DFT results

Crystal & Case & Functional & Remark & Absolute IR intensity A per cell (E-field perpendicular to the surface) [km/mol] \\
\hline
Si(001)-(2×1):Cl surface & band of the symmetric Ge-H stretch of GeH3 bonded to Ge (one mode per cell) at the reacting site after the step GeH4(g) + Cl* → GeH3* + HCl(g) (at a surface Ge atom next to Si), simulation cell of 2.4 nm² & PBEsol & not checked against measurements; the product may have lower forms & 13 \\
hydroxylated (101) face of α-cristobalite SiO$_2$ with 4.9 OH nm⁻² present as single silanols & band of the Si-O stretch of OH bonded to Si (mixed with the motion of the slab's own bonds; one mode per cell) at the reacting site after the step O-HfCl3* + NH3 → O-HfCl2(NH2)* + HCl (earlier: HfCl4 binds at O-H and loses Cl as HCl), simulation cell of 1.6 nm² & rev-vdW-DF2 & not checked against measurements; the product may have lower forms & 40 \\